r²SCAN predicts that SrAs2O6 (space group P-31m) has a D_calc of 4.93 g/cm^3, a decomposition energy (negative if stable) of -93 meV atom⁻¹ and a cohesive energy of 4.66 eV per atom.
r²SCAN gives SbO2 (space group Pna21) a shear modulus of 73 GPa and a modulus of elasticity of 178 GPa.
r²SCAN predicts that Li3Nb4O12 (space group P1) has an E_form of -2.7 eV per atom.
r²SCAN+rVV10 predicts that SrY2Te4 (110) (space group P2/m) has a specific surface energy of 0.6 J/m^2.
an optimally tuned hybrid (PBE-based) predicts that MgCN2 (space group R-3m) has a calculated lowest direct band gap minus fundamental band gap from the optimally tuned hybrid of 0.80 eV, a SR exact-exchange weight from optimal tuning of 36.4 % and a mean-square spread of the Wannier orbital chosen for optimal tuning of 3.23 Å².
r²SCAN gives the (100) surface of ZrWTc2 (space group Fm-3m) a work function of 3.5 eV.
r²SCAN gives HfTa2B6 (30-32) (space group P6/mmm) a specific surface energy of 2.2 J/m^2.
derived from the RPA on a second structure type (on r²SCAN's orbitals) predicts that RhPdSb (space group P4/nmm) has an absolute value of the energy difference ΔE with respect to the half-Heusler (C1_b) polymorph in the random-phase approximation of 159 meV atom⁻¹.